Simulation summary

Compound  Space group  System  Method  Remark  Result  experiment
gamma-MoC  P-6m2  -  PBEsol  -  unit-cell parameter a 2.888 Å; c-axis length 2.806 Å; density ρ 8.842 g/cm³; ⟨dNN⟩ 2.179 Å; shortest interatomic distance 2.179 Å  a = 2.901 Å (γ, hexagonal), density 8.65 g/cm³ (γ, hexagonal)
fcc Cu  -  -  r2SCAN  -  unit-cell parameter a 3.577 Å; density ρ 9.225 g/cm³; ⟨dNN⟩ 2.529 Å; shortest interatomic distance 2.529 Å  a = 3.61 Å (fcc, 298 K), density 8960 kg/m³, or 8.96 g/cm³ (at STP)
NbWCN  P3m1  Ti on the Nb site (site 3 of 3), 16.7% Ti-doped  PBE  -  unit-cell parameter a 2.960 Å; c-axis length 17.15 Å; average nearest-neighbor distance at the 6-coordinate dopant site 2.236 Å; per-atom volume change ΔV/V0 -0.605 %  -
HfTi2SiO8  Pm  -  PBEsol  -  unit-cell parameter a 4.545 Å; b-axis lattice constant 2.953 Å; c-axis length 9.145 Å; cell angle beta (conventional cell) 90.80 °  -
WMoS3Te  P3m1  Nb on the W site, -1.5% biaxial strain in the (0001) plane (indexed on the ordered cell), 1 in 4  PBE+D3(BJ)  -  unit-cell parameter a 3.186 Å; c-axis length 12.54 Å; average nearest-neighbor distance at the 6-coordinate dopant site 2.594 Å; per-atom volume change ΔV/V0 0.111 %  -
CsMn2P2  I4/mmm  Se substituting for P, 1 in 10  PBE  -  unit-cell parameter a 3.811 Å; c-axis length 14.87 Å; average nearest-neighbor distance at the 4-coordinate dopant site 2.400 Å; per-atom volume change ΔV/V0 0.232 %  -
In3Al5N8  Pm  Zn on the In site (site 1 of 3), 1 out of 6  r2SCAN  -  unit-cell parameter a 5.675 Å; b-axis lattice constant 3.216 Å; c-axis length 10.53 Å; average nearest-neighbor distance at the 4-coordinate dopant site 2.032 Å; per-atom volume change ΔV/V0 -1.651 %  -
GeSiO4  P2_1  -  PBE  -  unit-cell parameter a 5.064 Å; b-axis lattice constant 5.101 Å; c-axis length 7.136 Å; density ρ 2.967 g/cm³; ⟨dNN⟩ 1.685 Å; cell angle beta (conventional cell) 90.26 °  -
LiMgN  P4_2/mmc  -  PBEsol  -  unit-cell parameter a 3.488 Å; c-axis length 5.081 Å; density ρ 2.432 g/cm³; ⟨dNN⟩ 2.157 Å; shortest interatomic distance 2.157 Å  LiMgN (antifluorite type): density 2.41 g/cm³
zinc-blende GaP  F-43m  Te on the P site, 1 out of 16  PBEsol  -  unit-cell parameter a 5.475 Å; average nearest-neighbor distance at the 4-coordinate dopant site 2.651 Å; per-atom volume change ΔV/V0 2.118 %  -
LaAgF4  R-3m  -  PBEsol  -  unit-cell parameter a 4.146 Å; c-axis length 19.38 Å; density ρ 5.572 g/cm³; ⟨dNN⟩ 2.388 Å; shortest interatomic distance 2.283 Å  -
half-Heusler ScAuSn  -  As on the Sn site, 1 out of 8  PBEsol  -  unit-cell parameter a 6.401 Å; average nearest-neighbor distance at the 4-coordinate dopant site 2.775 Å; per-atom volume change ΔV/V0 -0.739 %  -
β-GaSe  P6_3/mmc  -  PBE+D3(BJ)  -  unit-cell parameter a 3.777 Å; c-axis length 15.96 Å  a = 3.759 Å (β (GaS type), β assignment uncertain)
SrRuO3  Imma  -  PBEsol  -  unit-cell parameter a 5.485 Å; b-axis lattice constant 7.773 Å; c-axis length 5.585 Å  -
AgLiCl2  R-3m  -  r2SCAN  -  unit-cell parameter a 3.750 Å; c-axis length 18.93 Å; density ρ 4.012 g/cm³; ⟨dNN⟩ 2.638 Å; shortest interatomic distance 2.595 Å  -
hexagonal ReB2  P6_3/mmc  C on the B site, 1 out of 16  PBEsol  -  unit-cell parameter a 2.889 Å; c-axis length 7.450 Å; average nearest-neighbor distance at the 3-coordinate dopant site 1.783 Å; per-atom volume change ΔV/V0 -0.620 %  -
Mg2ZnO3  C2/c  Cu on the Zn site, 1 out of 6  PBE  -  unit-cell parameter a 5.276 Å; b-axis lattice constant 9.006 Å; c-axis length 5.280 Å; average nearest-neighbor distance at the 6-coordinate dopant site 2.164 Å; per-atom volume change ΔV/V0 -0.113 %  -
CsKH2  R-3m  Ba on the Cs site, 1 out of 7  PBEsol  -  unit-cell parameter a 4.163 Å; c-axis length 20.56 Å; average nearest-neighbor distance at the 6-coordinate dopant site 2.732 Å; per-atom volume change ΔV/V0 -1.504 %  -
CSi5  C2/m  P substituting for C, 1 in 6  PBE  -  unit-cell parameter a 6.257 Å; b-axis lattice constant 10.98 Å; c-axis length 6.217 Å; mean distance between the dopant and the closest atom 1.941 Å; per-atom volume change ΔV/V0 3.009 %  -
Sb4AsTe4Br  -  2D sheet  PBEsol  -  unit-cell parameter a 4.169 Å; b-axis lattice constant 7.206 Å; vertical distance between the top and bottom atoms 7.472 Å  -
GaFeO3  R32  In on the Ga site, 1 out of 8  PBE  not the ground state  unit-cell parameter a 5.142 Å; c-axis length 13.82 Å; average nearest-neighbor distance at the 6-coordinate dopant site 2.175 Å; per-atom volume change ΔV/V0 1.869 %  -
Ga2NAs  P3m1  -  PBE  -  unit-cell parameter a 3.646 Å; c-axis length 12.07 Å  -
Zr4CN3  Pm-3m  -  PBEsol  -  unit-cell parameter a 4.584 Å; density ρ 7.220 g/cm³; ⟨dNN⟩ 2.292 Å; mean bond length at the Zr site for 6-fold coordination 2.292 Å  -
MgCdS2  P3m1  Se substituting for S (next to 1 Cd and 3 Mg), 1 in 18  r2SCAN  -  unit-cell parameter a 4.102 Å; c-axis length 6.642 Å; average nearest-neighbor distance at the 4-coordinate dopant site 2.583 Å; per-atom volume change ΔV/V0 0.784 %  -